Calculated properties

Formula & Space group & System & Method & Result \\
\hline
Ag5Al4 & I4/mmm & V_Al⁰ center, 27-site supercell & DFT (r2SCAN) & mean outward shift of the defect site's first shell of neighbours -0.029 Å; largest shift of a host atom 0.138 Å \\
Mn2IrAl & F-43m & - & MACE-MPA-0 (machine-learned potential) & lowest optical phonon at the zone centre (negative if imaginary) 152.8 cm⁻¹ \\